First-principles data

| Compound | Case | Theory | Remark | Result |
|---|---|---|---|---|
| gas-phase reaction SbH2Et → SbH3 + C2H4 | - | ωB97M(2)//PBE0-D3(BJ) | not checked against measurements | reaction enthalpy at 298 K 104.1 kJ mol⁻¹ |
| the gas-phase reaction RhF3 + H2 → RhHF2 + HF | - | CCSD(T)//PBE0-D3(BJ) | not checked against measurements; the program warned about an electronic state; a large T1 diagnostic | reaction enthalpy at 298 K -123.5 kJ mol⁻¹ |
| the gas-phase reaction CH2CHCHCCCH2 → CH2CHCCCCH2 + H | - | r2SCAN+rVV10//PBE0-D3(BJ) | - | reaction enthalpy at 298 K 344.2 kJ mol⁻¹ |
| vapor-phase ligand metathesis of IrF6 with SiCl4 giving IrClF5 and SiCl3F | - | PW6B95-D3(BJ)//ωB97X-D3(BJ) | not checked against measurements; strong spin-orbit coupling is left out | enthalpy of reaction at 298 K -90.9 kJ mol⁻¹ |
| gas-phase reaction MoF5 → MoF4 + F | - | PBE0-D3(BJ) | - | reaction enthalpy at 298 K 383.2 kJ mol⁻¹; entropy change of the reaction at 298 K and 1 bar 138 J/(mol K) |
| addition reaction RuO4 + SiH4 → RuO2(SiH3O)(OH) in the gas phase | - | ωB97M-V//ωB97X-D3(BJ) | not checked against measurements | enthalpy of reaction at 298 K -359.7 kJ mol⁻¹; ΔGr at 1 bar and 100 °C -320.6 kJ mol⁻¹; ΔGr at 1 bar and 200 °C -309.5 kJ mol⁻¹; ΔGr at 1 bar and 300 °C -298.5 kJ mol⁻¹; ΔGr at 1 bar and 400 °C -287.5 kJ mol⁻¹ |
| gas-phase reaction GaMe2Cl + HF → GaMe2F + HCl | - | CCSD(T)//PBE0-D3(BJ) | - | reaction enthalpy at 298 K 27.7 kJ mol⁻¹ |
| vapor-phase ligand metathesis of BCl3 with SiH4 giving BHCl2 and SiH3Cl | - | CCSD(T)//ωB97X-D3(BJ) | not checked against measurements | enthalpy of reaction at 298 K -14.1 kJ mol⁻¹ |
| gas-phase silylation Rh(CH2CHCHCH2)Cp + SiH4 → Rh(CH2CHCHCH2)(SiH3) + CpH | - | CCSD(T)//ωB97X-D3(BJ) | not checked against measurements | enthalpy of reaction at 298 K 195.9 kJ mol⁻¹ |
| gas-phase reaction Ti(NHMe)(OMe)3 → TiH(OMe)3 + HN=CH2 | - | ωB97M(2)//PBE0-D3(BJ) | not checked against measurements | reaction enthalpy at 298 K 192.3 kJ mol⁻¹ |
| gas-phase reaction BBr3 + H2S → BBr2(SH) + HBr | - | ωB97M-V//PBE0-D3(BJ) | not checked against measurements | reaction enthalpy at 298 K -6.6 kJ mol⁻¹; reaction Gibbs energy, ΔrG, at T = 298 K and p = 1 bar -7 kJ mol⁻¹; reaction Gibbs energy, ΔrG, at T = 500 K and p = 1 bar -8 kJ mol⁻¹; reaction Gibbs energy, ΔrG, at T = 700 K and p = 1 bar -9 kJ mol⁻¹ |
| the gas-phase reaction Hf(nBu)(NMe2)3 → HfH(NMe2)3 + C4H8 | C4H8: 1-butene | CCSD(T)//PBE0-D3(BJ) | not checked against measurements | reaction enthalpy at 298 K 109.3 kJ mol⁻¹ |